First-principles data

PBEsol gives AgNi₂Sn [No. 40] a bulk modulus of 153 GPa.
PBEsol predicts that HfN₄Nb₂Zr [No. 12] has a bulk modulus of 296 GPa.
SevenNet-0 (machine-learned potential) gives Al₄Fe₅Si [No. 123] a bulk modulus of 182 GPa.
rVV10 gives Br₆Ca₂Hg [No. 12] a bulk modulus of 19 GPa.
PBEsol gives ScPdNiGa [F-43m] a bulk modulus of 146 GPa.
r2SCAN gives Al₃GaLa₄O₁₂ [No. 2] (remark: doubtful: the cell is unstable against strain in DFT) a bulk modulus of 197 GPa.
PET-OMat-S+D3(BJ) (machine-learned potential) predicts that AuCl₄K₅ [No. 12] has a bulk modulus of 17 GPa.
SevenNet-0+D3(BJ) (machine-learned potential) predicts that CsRbSn4Br10 [I422] has a bulk modulus of 13 GPa.